rhombohedral Ca2Ni9Ga8 (space group No. 166) | r²SCAN | ΔEf -0.45 eV atom⁻¹
cubic CuHf4S8 (space group No. 216) | r2SCAN+rVV10, for the best-conducting or the mean polarisation | first plasmon energy Ep (best-conducting or mean polarisation) 0.89 eV
orthorhombic ScGe (scandium monogermanide) (space group No. 63), spin-orbit: if heavy | phonons alone in r2SCAN, at 300 K | intrinsic (phonon-limited) resistivity ρe-ph at room temperature (r²SCAN plus SOC correction, if any) 21.77 μΩ·cm | electron λ_mfp (300 K, r2SCAN, any SOC correction applied) 8.3 nm
tetragonal Ba2CaMg2As2F4 (space group No. 139) | r²SCAN | ΔEf -2.80 eV atom⁻¹